DFT results

[PBEsol] monoclinic CdSSeZn [Cm] (remark: doubtful): static permittivity = 10
[HSE03] tetragonal AuGe₂LaMg [I4̄m2] (remark: without LO-TO splitting): top optical phonon = 274 cm-1
[PBEsol] rhombohedral AlH₃Na₃Sb₃Sc₂ [R3]: lowest optical phonon at the zone centre (negative if imaginary) = 33.93 cm⁻¹
[rVV10] trigonal SSe₃SnZr [P3m1]: volume = 26 Å³/atom